At the TASK level, H_i point defect near the interface of a-La2O3 on a-SiO2 (interface 2, depth 1.6 Å into a-La2O3, CN(La) = 1 and CN(O) = 1 for charge +1, CN(La) = 3 for charge -1) (remark: one site in one model; shallow levels aren't counted) shows a most stable defect charge state with the Fermi energy at the amorphous La2O3 valence-band edge of 1 e and a q(EF = E_CBM), a-La2O3 of -1 e.